Simulation summary

VASP (PBEsol) gives Ta-doped MoS2 (10^20.7 cm⁻³) grown at 1100 °C with an anion share of 0.7 a log₁₀(p/cm⁻³) of 20.70, a log10 of the solubility limit in cm⁻³ of 21.03 and a chemical-potential supersaturation of -0.276 eV.
VASP (PBEsol) gives GaSb, doped with 10^19 cm⁻³ Zn, grown at 700 °C with anion share 0.5 a log₁₀(p/cm⁻³) of 19.58, a log10(compensating charge concentration [cm^-3]) of 15.01 and a chemical-potential supersaturation of -0.748 eV.
VASP (PBEsol with hybrid band edges) predicts that CuI, doped with 10^15 cm⁻³ Zn and 10^18.4 cm⁻³ Ag, grown at 275 °C with anion share 1 and 10^−3 bar of hydrogen, annealed at 200 °C (remark: hydrogen from H2 or its compound with the anion, whichever gives it the lower chemical potential) has a log₁₀(p/cm⁻³) of 19.27 and a log10(compensating charge concentration [cm^-3]) of 17.12.
VASP (PBEsol) predicts that GaP incorporating 45% InP and 10^18.85 magnesium atoms per cm³, grown at 1000 °C with anion share 0.5 under a hydrogen pressure of 10^−1 bar and subsequently heat-treated at 475 °C has a log₁₀(p/cm⁻³) of 18.85, a log10 of the solubility limit in cm⁻³ of 19.46 and a chemical-potential supersaturation of -0.216 eV.